Simulation summary

| Formula | Case | Theory | Remark | Relative energy (polar Pca2_1 phase = 0) [meV per formula unit] |
|---|---|---|---|---|
| In-doped antipolar orthorhombic Pbca ZrO$_{2}$ with 12.5% In on the cation sites and 3.12% charge-compensating O vacancies on the O sites | fully relaxed, single Zr$_{28}$In$_{4}$O$_{62}$ SQS | DFT (LDA) | not checked against measurements | -4.1 |
| P42/nmc Hf$_{0.5}$Zr$_{0.5}$O$_{2}$ containing 3.12 cation% Al, 3.12 cation% Y and compensating vacancies on 1.56% of O sites | fully relaxed, single Hf$_{15}$Zr$_{15}$AlYO$_{63}$ SQS | DFT (LDA) | the same calculation in r2SCAN+rVV10 missed its lab check | 0.7 |
| monoclinic (P21/c) HfO2 with Zr on 75% of the cation sites | stress-free, one quasi-random Zr24Hf8O64 cell | r2SCAN+rVV10 | not checked against measurements | -36.4 |
| tetragonal (P42/nmc) ZrO2 with La on 3.12% of the cation sites, Gd on 3.12% of the cation sites and compensating vacancies on 1.56% of the O sites | stress-free, one quasi-random Zr30LaGdO63 cell | DFT-PBEsol | the same calculation in r2SCAN+rVV10 missed its lab check | 0.0 |
| co-substituted orthorhombic HfO$_{2}$ (space group Pbcn, No. 60) with 6.25% Y occupancy of the cation sites and 3.12% F occupancy of the anion sites | fully relaxed, single Hf$_{30}$Y$_{2}$O$_{62}$F$_{2}$ SQS | r2SCAN+rVV10 | not checked against measurements | 77.9 |
| Ge-doped monoclinic Hf$_{0.5}$Zr$_{0.5}$O$_{2}$ (P21/c) with 6.25% of cation sites doped and uncompensated O vacancies on 1.56% of O sites | fully relaxed, single Hf$_{15}$Zr$_{15}$Ge$_{2}$O$_{63}$ SQS | r2SCAN+rVV10 | not checked against measurements | -31.7 |
| P21/c-phase ZrO$_{2}$ with 3.12% of cation sites Al, 3.12% of cation sites Gd and 1.56% of O sites vacant to compensate charge | fully relaxed, single Zr$_{30}$AlGdO$_{63}$ SQS | DFT-r2SCAN | not checked against measurements | -43.6 |
| antipolar Pbca-HfO$_{2}$ with 3.12% of the host cations replaced by lanthanum and 3.12% by tantalum | fully relaxed, single Hf$_{30}$LaTaO$_{64}$ SQS | HSE06 on r2SCAN+rVV10 geometries | not checked against measurements | -13.1 |
| antipolar Pbca-ZrO$_{2}$ with 3.12% of the host cations replaced by calcium and 6.25% by tantalum | fully relaxed, single Zr$_{29}$Ta$_{2}$CaO$_{64}$ SQS | r2SCAN+rVV10 | not checked against measurements | -14.3 |
| Hf$_{0.75}$Zr$_{0.25}$O$_{2}$, o-phase, Pbca, antipolar | fully relaxed, single Hf$_{24}$Zr$_{8}$O$_{64}$ SQS | HSE06 on r2SCAN+rVV10 geometries | not checked against measurements | -12.0 |
| tetragonal (P42/nmc) ZrO2 with La on 12.5% of the cation sites and compensating vacancies on 3.12% of the O sites, with the dopants clustered on neighbouring sites | fully relaxed Zr$_{28}$La$_{4}$O$_{62}$ supercell | HSE06 on r2SCAN+rVV10 geometries | the same calculation in r2SCAN+rVV10 missed its lab check; the polar phase is strongly distorted; the tetragonal cell is distorted, and is tetragonal only on average | -31.8 |
| Ti-doped tetragonal ZrO$_{2}$ (P42/nmc) with 9.38% of the cation sites substituted | fully relaxed, single Zr$_{29}$Ti$_{3}$O$_{64}$ SQS | HSE06 on r2SCAN+rVV10 geometries | the same calculation in r2SCAN+rVV10 missed its lab check | 11.1 |